Calculations on a neutral H interstitial in In6P5As (space group C222) (24-atom cell, from the pure elements) with PBE yield a defect formation energy of 1.45 eV.
Calculations on neutral Rh on the Pd site (Rh<sub>Pd</sub>) in Pd<sub>2</sub>Rh (space group P-3m1) (Pd-rich limit, 27-atom supercell) with PBE yield a defect formation energy of -0.09 eV.
With PET-OMat-S (machine-learned potential), we obtain for a neutral vacant N site (Va<sub>N</sub>) (next to 2 Al and 4 Sc) in ordered Sc<sub>0.8</sub>Al<sub>0.2</sub>N (space group C2/m) (supercell size: 30 atoms, reference: pure elements) a defect formation energy of 3.41 eV.
Calculations on a neutral Sn-on-Si antisite (site 4 of 4) in SnSi4C5 (space group R3m) (40-atom cell, from the pure elements) with r2SCAN (remark: doubtful: it includes the strain energy of another functional's geometry) yield a defect formation energy of 2.78 eV.
Calculations on a neutral vacant Ta site (Va<sub>Ta</sub>) (site 2 of 2) in ordered Ta<sub>0.6</sub>Nb<sub>0.4</sub>C (space group C2/m) (supercell size: 30 atoms, reference: pure elements) with PET-OMAD-S (machine-learned potential) yield a defect formation energy of 4.39 eV.
Calculations on a neutral vacant Si site (Va<sub>Si</sub>) (site 2 of 2) in ordered Ge<sub>0.25</sub>Si<sub>0.75</sub>O<sub>2</sub> (space group Cmmm) (supercell size: 24 atoms, reference: pure elements) with MACE-MPA-0+D3(BJ) (machine-learned potential) yield a defect formation energy of 13.89 eV.
With rSCAN, we obtain for a neutral Sc-on-Rh antisite in ScRh3B (space group Pm-3m) (40-atom cell, from the pure elements) (remark: doubtful: it includes the strain energy of another functional's geometry) a defect formation energy of 0.22 eV.
With BLYP, we obtain for a neutral vacant Si site (Va<sub>Si</sub>) (next to 4 Si) in Si<sub>3</sub>C (space group P-4m2) (Si-rich limit, 32-atom supercell) (remark: doubtful: it includes the strain energy of another functional's geometry) a defect formation energy of -1.45 eV.
With LAK, we obtain for a neutral C interstitial defect (C<sub>i</sub>) in Cu<sub>4</sub>Hf<sub>3</sub>Ge<sub>2</sub> (space group P-62m) (supercell size: 27 atoms, reference: pure elements) (remark: doubtful: it includes the strain energy of another functional's geometry) a defect formation energy of 1.01 eV.
With PBE, we obtain for neutral Cl on the Ga site (Cl<sub>Ga</sub>) in a sheet of GaTiCl<sub>6</sub> (supercell size: 32 atoms, reference: pure elements) a defect formation energy of 2.91 eV.
With r2SCAN, we obtain for a neutral vacant Pt site (Va<sub>Pt</sub>) in NiAs-type BiPt (space group P6<sub>3</sub>/mmc) (Bi-rich limit, 48-atom supercell) (remark: doubtful: it includes the strain energy of another functional's geometry) a defect formation energy of -0.05 eV.
Calculations on neutral Sb on the Se site (Sb<sub>Se</sub>) (6-fold site) in rhombohedral Sb<sub>2</sub>Se<sub>3</sub> (Sb-rich limit, 35-atom supercell) with PET-OMAD-S+D3(BJ) (machine-learned potential) yield a defect formation energy of 0.65 eV.
With MACE-MPA-0 (machine-learned potential), we obtain for a neutral vacant O site (Va<sub>O</sub>) (site 3 of 3) in IrRh<sub>3</sub>O<sub>8</sub> (space group C2/m) (supercell size: 24 atoms, reference: pure elements) a defect formation energy of 2.79 eV.
Calculations on a neutral vacant Hf site (Va<sub>Hf</sub>) in Hf<sub>2</sub>CSn MAX phase (supercell size: 32 atoms, reference: pure elements) with r2SCAN+rVV10 (remark: doubtful: it includes the strain energy of another functional's geometry) yield a defect formation energy of 4.00 eV.
Calculations on a neutral vacant Ti site (Va<sub>Ti</sub>) in TiYSi (space group P4/nmm) (supercell size: 24 atoms, reference: pure elements) with MACE-MPA-0 (machine-learned potential) yield a defect formation energy of 1.96 eV.
With SevenNet-l3i5 (machine-learned potential), we obtain for a neutral F interstitial defect (F<sub>i</sub>) in Al<sub>2</sub>PbS<sub>4</sub> (space group Cccm) (supercell size: 28 atoms, reference: pure elements) a defect formation energy of -2.25 eV.
With PBE, we obtain for a neutral Mg vacancy (site 5 of 7) in Mg14SiBi (space group Amm2) (32-atom cell, from the pure elements) (remark: doubtful) a defect formation energy of 0.52 eV.
Calculations on a neutral Cu interstitial defect (Cu<sub>i</sub>) in ordered W<sub>0.5</sub>Mo<sub>0.5</sub>S<sub>2</sub> (space group P-6m2) (+3% biaxial (0001) strain, 24-atom supercell, elemental reference states) with optB88-vdW (remark: doubtful: it includes the strain energy of another functional's geometry) yield a defect formation energy of 1.65 eV.
Calculations on a neutral S vacancy in Cd2SSe (space group R-3m) (28-atom cell, from the pure elements) with PET-MAD-S 1.6 (machine-learned potential) yield a defect formation energy of 2.25 eV.
Calculations on neutral Mo on the W site (Mo<sub>W</sub>) in MoWSSe<sub>3</sub> (space group P3m1) (supercell size: 24 atoms, reference: pure elements) with rev-vdW-DF2 yield a defect formation energy of -0.41 eV.
Calculations on a neutral vacant Zn site (Va<sub>Zn</sub>) (site 5 of 6) in Zn<sub>6</sub>SSe<sub>3</sub>Te<sub>2</sub> (space group P3m1) (supercell size: 36 atoms, reference: pure elements) with MACE-MPA-0+D3(BJ) (machine-learned potential) yield a defect formation energy of 2.59 eV.
With LDA, we obtain for a neutral As-on-In antisite in In2AlAs3 (space group I-4m2) (30-atom cell, from the pure elements) (remark: doubtful: it includes the strain energy of another functional's geometry) a defect formation energy of 1.69 eV.
With r2SCAN+rVV10, we obtain for a neutral vacant In site (Va<sub>In</sub>) (next to 1 P and 3 Sb) in ordered InP<sub>0.5</sub>Sb<sub>0.5</sub> (space group R3m) (supercell size: 32 atoms, reference: pure elements) (remark: doubtful: it includes the strain energy of another functional's geometry) a defect formation energy of 2.16 eV.
With r2SCAN, we obtain for neutral Te on the S site (Te<sub>S</sub>) (site 2 of 3) in Zn<sub>5</sub>S<sub>3</sub>SeTe (space group Cm) (supercell size: 30 atoms, reference: pure elements) (remark: doubtful: it includes the strain energy of another functional's geometry) a defect formation energy of 0.77 eV.
With PBEsol, we obtain for a neutral vacant N site (Va<sub>N</sub>) (site 6 of 6) in AlIn<sub>5</sub>N<sub>6</sub> (space group P3m1) (supercell size: 36 atoms, reference: pure elements) a defect formation energy of 2.17 eV.
Calculations on a neutral vacant I site (Va<sub>I</sub>) in Sr<sub>2</sub>H<sub>3</sub>I (space group P-3m1) (supercell size: 24 atoms, reference: pure elements) with r2SCAN yield a defect formation energy of 4.00 eV.
With r2SCAN, we obtain for a neutral vacant W site (Va<sub>W</sub>) (site 2 of 3) in ordered W<sub>0.75</sub>Mo<sub>0.25</sub>Te<sub>2</sub> (space group Pmm2) (supercell size: 24 atoms, reference: pure elements) (remark: doubtful: it includes the strain energy of another functional's geometry) a defect formation energy of 2.68 eV.
Calculations on a neutral O interstitial in Y2PtZn (space group P4/mmm) (32-atom cell, from the pure elements) with PBE yield a defect formation energy of -4.02 eV.
With revTPSS, we obtain for a neutral vacant Ge site (Va<sub>Ge</sub>) (next to 4 Ge) in ordered Sn<sub>0.25</sub>Ge<sub>0.75</sub> (space group P6<sub>3</sub>mc) (Sn-rich limit, 32-atom supercell) (remark: doubtful: it includes the strain energy of another functional's geometry) a defect formation energy of 1.06 eV.
With LDA, we obtain for a neutral Zn interstitial in ZnGePAs (space group R3m) (28-atom cell, from the pure elements) (remark: doubtful: it includes the strain energy of another functional's geometry) a defect formation energy of 0.45 eV.
Calculations on a neutral vacant Pt site (Va<sub>Pt</sub>) in hexagonal SnPt (Sn-rich limit, 32-atom supercell) with TPSS (remark: doubtful: it includes the strain energy of another functional's geometry) yield a defect formation energy of 0.20 eV.
With PBE, we obtain for a neutral Si vacancy (6-fold site) in Si2GeN4 (space group Imma) (28-atom cell, from the pure elements) a defect formation energy of 8.11 eV.